We ran PBE0 on BeZnTe2 in Pmn21 and found that its theoretical direct gap Eg,dir is 3.353 eV.